{"compound": "an isolated pair of neutral Rb and Pd atoms", "system": "lowest electronic state found, relative to the separate atoms", "method": "scalar-relativistic r2SCAN", "remark": "not checked against measurements", "pair potential V(r) at r = 0.3 Å [eV]": 10240.4, "pair potential V(r) at r = 0.35 Å [eV]": 6934.1, "pair potential V(r) at r = 0.4 Å [eV]": 4928.1, "pair potential V(r) at r = 0.45 Å [eV]": 3469.4, "pair potential V(r) at r = 0.5 Å [eV]": 2491.6, "pair potential V(r) at r = 0.6 Å [eV]": 1396.4}
{"compound": "isolated system of one neutral fluorine atom and one neutral germanium atom", "system": "zero of energy at infinitely separated atoms, lowest electronic state obtained", "method": "scalar-relativistic CCSD(T)", "remark": "not checked against measurements", "pair potential V(r) at r = 0.15 Å [eV]": 9671.6, "pair potential V(r) at r = 0.2 Å [eV]": 5528.5, "pair potential V(r) at r = 0.25 Å [eV]": 3524.9, "pair potential V(r) at r = 0.3 Å [eV]": 2349.8, "pair potential V(r) at r = 0.35 Å [eV]": 1584.5, "pair potential V(r) at r = 0.4 Å [eV]": 1098.8}
{"compound": "an isolated pair of neutral He and Ru atoms", "system": "lowest electronic state found, relative to the separate atoms", "method": "scalar-relativistic MP2", "remark": "not checked against measurements", "pair potential V(r) at r = 0.07 Å [eV]": 10362.3, "pair potential V(r) at r = 0.1 Å [eV]": 6033.9, "pair potential V(r) at r = 0.125 Å [eV]": 4166.8, "pair potential V(r) at r = 0.15 Å [eV]": 3017.4, "pair potential V(r) at r = 0.25 Å [eV]": 1147.1, "pair potential V(r) at r = 0.3 Å [eV]": 788.5}
{"compound": "isolated system of one neutral oxygen atom and one neutral vanadium atom", "system": "zero of energy at infinitely separated atoms, lowest electronic state obtained", "method": "scalar-relativistic r2SCAN", "remark": "not checked against measurements; r2SCAN's free V atom has a configuration that isn't the lowest in CCSD(T)", "pair potential V(r) at r = 0.7 Å [eV]": 117.7, "pair potential V(r) at r = 0.8 Å [eV]": 62.99, "pair potential V(r) at r = 0.9 Å [eV]": 33.68, "pair potential V(r) at r = 1 Å [eV]": 16.93, "pair potential V(r) at r = 1.1 Å [eV]": 6.686, "pair potential V(r) at r = 1.2 Å [eV]": 0.289}
{"compound": "isolated system of one neutral carbon atom and one neutral nickel atom", "system": "zero of energy at infinitely separated atoms, lowest electronic state obtained", "method": "scalar-relativistic Hartree-Fock", "remark": "not checked against measurements", "pair potential V(r) at r = 1.4 Å [eV]": 3.299}
{"compound": "isolated system of one neutral scandium atom and one neutral bromine atom", "system": "zero of energy at infinitely separated atoms, lowest electronic state obtained", "method": "scalar-relativistic MP2", "remark": "not checked against measurements; less sure, as one determinant describes the pair poorly", "pair potential V(r) at r = 1.1 Å [eV]": 81.77}
{"compound": "an isolated pair of neutral Mo atoms", "system": "lowest electronic state found, relative to the separate atoms", "method": "scalar-relativistic CCSD(T)", "remark": "not checked against measurements; less sure, as one determinant describes the pair poorly", "pair potential V(r) at r = 1 Å [eV]": 178.1, "pair potential V(r) at r = 1.1 Å [eV]": 104.2, "pair potential V(r) at r = 1.2 Å [eV]": 60.04, "pair potential V(r) at r = 1.3 Å [eV]": 33.10, "pair potential V(r) at r = 1.4 Å [eV]": 16.67, "pair potential V(r) at r = 1.5 Å [eV]": 6.895}
{"compound": "isolated system of one neutral chromium atom and one neutral lutetium atom", "system": "zero of energy at infinitely separated atoms, lowest electronic state obtained", "method": "scalar-relativistic MP2", "remark": "not checked against measurements; less sure, as one determinant describes the pair poorly", "pair potential V(r) at r = 2 Å [eV]": 0.623}
{"compound": "isolated system of one neutral sulfur atom and one neutral yttrium atom", "system": "zero of energy at infinitely separated atoms, lowest electronic state obtained", "method": "scalar-relativistic CCSD(T)", "remark": "not checked against measurements; less sure, as one determinant describes the pair poorly", "pair potential V(r) at r = 1.2 Å [eV]": 51.79}
{"compound": "isolated system of one neutral boron atom and one neutral tantalum atom", "system": "zero of energy at infinitely separated atoms, lowest electronic state obtained", "method": "scalar-relativistic Hartree-Fock", "remark": "not checked against measurements; lacks spin-orbit coupling, which matters here", "pair potential V(r) at r = 0.7 Å [eV]": 189.7, "pair potential V(r) at r = 0.8 Å [eV]": 112.8, "pair potential V(r) at r = 0.9 Å [eV]": 67.64, "pair potential V(r) at r = 1 Å [eV]": 41.30, "pair potential V(r) at r = 1.1 Å [eV]": 25.83, "pair potential V(r) at r = 1.2 Å [eV]": 16.04}
{"compound": "isolated neutral Xe–Xe atom pair", "system": "zero of energy at infinitely separated atoms, lowest electronic state obtained", "method": "scalar-relativistic LDA", "remark": "the same calculation in r2SCAN missed its lab check on noble gases' repulsion below 80 eV", "pair potential V(r) at r = 3.75 Å [eV]": -0.022, "pair potential V(r) at r = 4 Å [eV]": -0.040}
{"compound": "isolated system of one neutral lithium atom and one neutral sodium atom", "system": "zero of energy at infinitely separated atoms, lowest electronic state obtained", "method": "scalar-relativistic ωB97M-V", "remark": "not checked against measurements", "pair potential V(r) at r = 2 Å [eV]": -0.017, "pair potential V(r) at r = 2.2 Å [eV]": -0.440, "pair potential V(r) at r = 2.4 Å [eV]": -0.695}